Formula & Symmetry & Theory & Theoretical min. direct gap [eV] \\
\hline
CuAlSiSe4 & I-4 & HSE06 & 3.180 \\